First-principles data

Sc4InGaN6 [Pm], O substituting for N (next to 1 In and 5 Sc), 1 in 12 by HSE (remark: doubtful: it includes the strain energy of another functional's geometry) => substitution energy -2.12 eV
Sc2Rh4Cu2B [I4/mmm], Al substituting for B, 1 in 4 by GGA-PBEsol => substitution energy 1.89 eV
GaS [R-3m], Ti substituting for Ga, 1 in 14 by r2SCAN+D3(BJ)-ATM => substitution energy 0.33 eV
Zr2TaMoC4 [P1], tantalum-site scandium (Sc_Ta), 1/4 substitution by PET-OMat-S (machine-learned potential) => substitution energy -0.15 eV
Hf2Ti6C5 [Cm], Ta substituting for Hf (4-fold site), 1 in 4 by vdW-DF3-opt2 (remark: doubtful: it includes the strain energy of another functional's geometry) => substitution energy -0.07 eV
cadmium indium oxide (CdIn2O4) [I41/amd], indium-site niobium (Nb_In), 1/8 substitution by r²SCAN (remark: doubtful) => substitution energy -1.16 eV
Li2InAlSe4 [I-42m], indium-site lead (Pb_In), 1/4 substitution by HSE (remark: doubtful: it includes the strain energy of another functional's geometry) => substitution energy 1.48 eV
BeSb2 [C2/c], antimony-site selenium (Se_Sb) (site 2 of 5), 1/32 substitution by GGA-PBEsol => substitution energy -0.20 eV
TiCu6GeSe8 [I-4m2], selenium-site iodine (I_Se) (next to 3 Cu and 1 Ti), 1/16 substitution by SOGGA (remark: doubtful: it includes the strain energy of another functional's geometry) => substitution energy -0.59 eV
Sr5Bi3O [Fmmm], Sb substituting for Bi (9-fold site), 1 in 12 by HSE => substitution energy -0.35 eV
In2Si2O7 [C2/m], Ge substituting for In, 1 in 6 by r2SCAN+rVV10 => substitution energy 2.75 eV
NbRuCu [I4mm], niobium-site tantalum (Ta_Nb), 1/9 substitution by PET-MAD-S 1.6 (machine-learned potential) => substitution energy -0.18 eV
Sc2O2ClBr, bromine-site selenium (Se_Br) in a sheet, 1/4 substitution by GGA-PBEsol => substitution energy 2.70 eV
Zn2Al7 [P-31m], zinc-site nickel (Ni_Zn), 1/6 substitution by GGA-PBEsol => substitution energy -0.85 eV
Mg2Pd3Sn3 [P63/mcm], Li substituting for Mg, 1 in 8 by rMS-RPBEl (remark: doubtful: it includes the strain energy of another functional's geometry) => substitution energy -0.14 eV
GaAl3PAs3 [Amm2], aluminum-site cadmium (Cd_Al) (next to 4 As), 1/18 substitution by GGA-PBEsol (remark: doubtful: it relaxed to a cell whose proportions differ from the given one's by over 8%) => substitution energy 1.68 eV
La6Rh4Pd [I-42m], palladium-site nickel (Ni_Pd), 1/4 substitution by r2SCAN-L (remark: doubtful: it includes the strain energy of another functional's geometry) => substitution energy 0.96 eV
Mo2SeTe3 [P2/m], P substituting for Se, 1 in 4 by HSE (remark: doubtful: it includes the strain energy of another functional's geometry) => substitution energy 1.23 eV
ordered GeS0.5Se0.5 [P3m1], sulfur-site antimony (Sb_S) (site 1 of 3), 1/12 substitution by DFT-LDA (remark: doubtful: it includes the strain energy of another functional's geometry) => substitution energy 1.37 eV
Ta2Mo3S5Se5 [P1], molybdenum-site antimony (Sb_Mo) (next to 4 S and 2 Se), 1/6 substitution by SevenNet-0 (machine-learned potential) (remark: doubtful: it includes the strain energy of another functional's geometry) => substitution energy 2.86 eV
CaNi2P2O8 [R-3], calcium-site strontium (Sr_Ca), 1/4 substitution by GGA-PBEsol => substitution energy -0.63 eV
Pb5CdSe3Te3 [Pmm2], lead-site aluminum (Al_Pb) (site 3 of 5), 1/10 substitution by optPBE-vdW (remark: doubtful: it includes the strain energy of another functional's geometry) => substitution energy 0.39 eV
Sr2AuAg3Al4 [C222], aluminum-site indium (In_Al) (site 2 of 3), 1/12 substitution by r²SCAN => substitution energy -0.16 eV
Cr2Ta2C3 [P-1], tantalum-site tungsten (W_Ta), 1/10 substitution by PET-OMAD-S (machine-learned potential) => substitution energy 1.49 eV